## a-In–Ga–Zn–O with cation ratio In:Ga:Zn = 3:2:1, In atom (bonded to 6 O; 3.65 Å from the defect) (the higher in coupling of 2 such) at interstitial H (charge -1; as H on metal; nearest metals Ga at 1.6 Å, Ga at 2.9 Å, In at 3.0 Å, Zn at 3.5 Å and Ga at 3.5 Å)
LAK on r²SCAN geometries results
remark: such values missed their lab check, which had only other elements; a learned potential made the glass; usually not the lowest form at this charge
¹¹⁵In C_Q: 206 MHz

## amorphous In-Zn oxide (In:Zn = 5:1), In atom (bonded to 6 O at 2.09 to 2.61 Å), defect-free, quenched sample 3
r2SCAN meta-GGA results
remark: such values missed their lab check, which had only other elements; a learned potential made the glass
¹¹⁵In C_Q: -255 MHz
asymmetry parameter η of the electric field gradient tensor: 0.86

## amorphous In-Ga-Zn oxide (In:Ga:Zn = 10:1:1), In atom (bonded to 5 O; 2.78 Å from the defect) at an O vacancy holding two H (charge +2; as one H on metal and a hydroxyl; the missing O was bonded to 3 In and 1 Ga; nearest metals Ga at 1.8 Å, In at 2.2 Å, In at 2.5 Å, In at 2.8 Å and In at 3.6 Å)
LAK on r²SCAN geometries results
remark: such values missed their lab check, which had only other elements; a learned potential made the glass; includes a lasting rearrangement of the glass; the sign means little, as η is near 1
¹¹⁵In C_Q: 131 MHz

## amorphous indium zinc oxide with an atomic In:Zn ratio of 2:1, In atom (bonded to 6 O; 3.80 Å from the defect) at interstitial H (charge -1; as H on metal; nearest metals Zn at 1.6 Å, Zn at 1.7 Å, In at 2.9 Å, In at 3.3 Å and Zn at 3.6 Å)
LAK on r²SCAN geometries results
remark: such values missed their lab check, which had only other elements; a learned potential made the glass; usually not the lowest form at this charge; includes a lasting rearrangement of the glass
¹¹⁵In C_Q: 221 MHz

## amorphous In-Ga oxide (In:Ga = 2:1), In atom (bonded to 5 O; to 6 O without the defect; 3.45 Å from the defect) at an O vacancy holding one H (charge -1; as H on metal; the missing O was bonded to 2 In and 1 Ga; nearest metals Ga at 1.8 Å, In at 2.0 Å, In at 2.4 Å, In at 3.4 Å and In at 3.5 Å)
r2SCAN meta-GGA results
remark: such values missed their lab check, which had only other elements; a learned potential made the glass; it may ionize in a larger cell; metals trap two of the electrons, and in HSE06 such forms are almost never as stable as charge +1; includes a lasting rearrangement of the glass
¹¹⁵In C_Q: -167 MHz
asymmetry parameter η of the electric field gradient tensor: 0.77

## amorphous indium gallium oxide with an atomic In:Ga ratio of 1:2, In atom (bonded to 5 O; 3.66 Å from the defect) at an O vacancy holding one H (charge -1; as H on metal; the missing O was bonded to 2 Ga; nearest metals Ga at 1.4 Å, Ga at 1.7 Å, Ga at 2.6 Å, In at 2.9 Å and In at 3.5 Å)
r2SCAN meta-GGA results
remark: such values missed their lab check, which had only other elements; a learned potential made the glass; metals trap two of the electrons, and in HSE06 such forms are almost never as stable as charge +1
¹¹⁵In C_Q: -195 MHz
asymmetry parameter η of the electric field gradient tensor: 0.56

## amorphous-phase In2O3, In atom (bonded to 6 O; 3.45 Å from the defect) at interstitial H (charge -1; as a hydroxyl; nearest metals In at 2.5 Å, In at 2.6 Å, In at 2.8 Å, In at 2.9 Å and In at 3.3 Å)
LAK on r²SCAN geometries results
remark: such values missed their lab check, which had only other elements; a learned potential made the glass; it may ionize in a larger cell; metals trap two of the electrons, and in HSE06 such forms are almost never as stable as charge +1
¹¹⁵In C_Q: -223 MHz